crystal; system; method; remark; result
clean (110)-oriented NiAl surface; "surface Ni atom (bonded to H, 6 Al and 4 Ni; 0.2 Å below the adsorbate-free surface's top heavy atom; one of 3 alike) beside reacted trisilylamine (split into H7NSi3 (on Al and Ni) and 2 × H (on Ni)), surface concentration Γ = 1.08 nm⁻²"; RPBE ΔSCF on r2SCAN+rVV10 geometries; "its lab check passed, but had no case like this; other products may be lower"; "Ni 2p3/2 XPS peak position on a Fermi-referenced binding-energy scale calibrated with one measured line 852.81 eV; Ni 2p3/2 BE shift from the substrate signal -0.06 eV"
bare NiSi(010), in the setting Pnma, whose b is the shortest axis; "surface Ni atom (bonded to 4 Si, and to Cl of the adsorbate; 0.2 Å above the adsorbate-free surface's top heavy atom; one of 2 alike) beside intact adsorbed SiH2Cl2, coverage 0.89 per nm²"; RPBE ΔSCF on r2SCAN+rVV10 geometries; "its lab check passed, but had no case like this; the thin slab distorts; the surface is metastable, as it has a lower form; its calibration, in a metal, may not carry over; at best metastable, as a reacted form is lower"; Ni 2p3/2 XPS peak position on a Fermi-referenced binding-energy scale calibrated with one measured line 852.83 eV